crystal, symmetry, case, method, remark, result
SnGe, "R-3m, no. 166", -, AM05, doubtful, density of electronic states g(E) within roughly 0.2 eV on either side of the Fermi level 0.047 states/eV per atom
AlCu2Ni(110) slab, "F-43m, no. 216", thickness t = 8.1 Å, r2SCAN, -, density of electronic states g(E) within roughly 0.2 eV on either side of the Fermi level 0.389 states/eV per atom
Nb2Ta3C5, "Immm, no. 71", -, PBEsol, -, density of electronic states g(E) within roughly 0.2 eV on either side of the Fermi level 0.333 states/eV per atom
Zr, -, "film, in (10-11) orientation,, approximately 10 Å thick, with Y on the outermost Zr sites", RPBE+SOC, -, density of electronic states g(E) within roughly 0.2 eV on either side of the Fermi level 1.327 states/eV per atom
WMoSi4, Cmmm, "(010) surface, 7.8 Å film", PBEsol, -, density of electronic states g(E) within roughly 0.2 eV on either side of the Fermi level 0.505 states/eV per atom
MoTaSe4, "Cm, no. 8", "ultrathin sheet, 2 monolayers", r2SCAN, -, density of electronic states g(E) within roughly 0.2 eV on either side of the Fermi level 0.546 states/eV per atom
CoNiAl2, P4/mmm, "(110) surface, 6.0 Å film", PBEsol, -, density of electronic states g(E) within roughly 0.2 eV on either side of the Fermi level 0.694 states/eV per atom
Heusler Co2MnSi(110) slab, "Fm-3m, no. 225", thickness t = 7.9 Å, PBEsol, -, density of electronic states g(E) within roughly 0.2 eV on either side of the Fermi level 0.702 states/eV per atom; electron spin polarization in an energy window around EF 16.78 %; maximum spin magnetic moment on a single atom 3.356 Bohr magnetons
WTi(010) slab, "Cmmm, no. 65", thickness t = 11.3 Å, PBE, -, density of electronic states g(E) within roughly 0.2 eV on either side of the Fermi level 1.372 states/eV per atom
WGeSi(100) slab, "I4mm, no. 107", thickness t = 4.9 Å, PBEsol, -, density of electronic states g(E) within roughly 0.2 eV on either side of the Fermi level 0.482 states/eV per atom
L11 CuNi, -, -, PBEsol, -, density of electronic states g(E) within roughly 0.2 eV on either side of the Fermi level 0.852 states/eV per atom; mean magnitude of the group velocity on the Fermi surface 3.478 10⁵ m/s
CuPt, "P-6m2, no. 187", -, optB88-vdW, doubtful, density of electronic states g(E) within roughly 0.2 eV on either side of the Fermi level 0.428 states/eV per atom
Ni2GeSi(010) slab, "P21/m, no. 11", thickness t = 3.4 Å, optB86b-vdW, -, density of electronic states g(E) within roughly 0.2 eV on either side of the Fermi level 0.630 states/eV per atom
B2 MnNi, "Pm-3m, no. 221", -, r2SCAN, -, density of electronic states g(E) within roughly 0.2 eV on either side of the Fermi level 0.494 states/eV per atom; mean magnitude of the group velocity on the Fermi surface 4.808 10⁵ m/s; electron spin polarization in an energy window around EF -38.50 %; maximum spin magnetic moment on a single atom 3.830 Bohr magnetons
AlGaTi2, "Pmmm, no. 47", -, WC, -, density of electronic states g(E) within roughly 0.2 eV on either side of the Fermi level 0.840 states/eV per atom
MoSi2, -, "film, in (001) orientation,, approximately 8 Å thick, with Ge on the outermost Si sites", optB86b-vdW, -, density of electronic states g(E) within roughly 0.2 eV on either side of the Fermi level 0.555 states/eV per atom
NbTaN(100) slab, "P4/nmm, no. 129", thickness t = 6.2 Å, PBE, -, density of electronic states g(E) within roughly 0.2 eV on either side of the Fermi level 0.792 states/eV per atom
Cu4Ni(001) slab, "C2/m, no. 12", thickness t = 10.9 Å, PBE, -, density of electronic states g(E) within roughly 0.2 eV on either side of the Fermi level 0.499 states/eV per atom
CoFe2(100) slab, "Fmmm, no. 69", thickness t = 4.2 Å, LDA, -, density of electronic states g(E) within roughly 0.2 eV on either side of the Fermi level 1.532 states/eV per atom; electron spin polarization in an energy window around EF -71.16 %; maximum spin magnetic moment on a single atom 2.994 Bohr magnetons
SnSi3(001) slab, "Pmma, no. 51", "H-passivated thin film, t = 11.4 Å", PBEsol, -, density of electronic states g(E) within roughly 0.2 eV on either side of the Fermi level 0.051 states/eV per atom; E_surf with the bulk solid and H2 molecules as reference states 0.692 J m-2
VGaC2, "P3m1, no. 156", -, PBEsol, -, density of electronic states g(E) within roughly 0.2 eV on either side of the Fermi level 0.284 states/eV per atom; Hill shear modulus 34.06 GPa; Young's modulus (Voigt–Reuss–Hill average) 94.30 GPa; stiffness matrix element C11 285.6 GPa; stiffness matrix element C12 214.5 GPa; stiffness matrix element C13 91.13 GPa
Cu2Al3, I4/mmm, "(101) surface, 5.4 Å film", PBEsol, -, density of electronic states g(E) within roughly 0.2 eV on either side of the Fermi level 0.482 states/eV per atom
Ni2PdCo(010) slab, "C2/m, no. 12", thickness t = 5.2 Å, PBE, -, density of electronic states g(E) within roughly 0.2 eV on either side of the Fermi level 1.452 states/eV per atom; electron spin polarization in an energy window around EF -82.85 %; maximum spin magnetic moment on a single atom 2.042 Bohr magnetons
Al2NiMn(110) slab, "P4/mmm, no. 123", thickness t = 5.9 Å, rev-vdW-DF2, -, density of electronic states g(E) within roughly 0.2 eV on either side of the Fermi level 0.713 states/eV per atom; electron spin polarization in an energy window around EF -17.46 %; maximum spin magnetic moment on a single atom 2.449 Bohr magnetons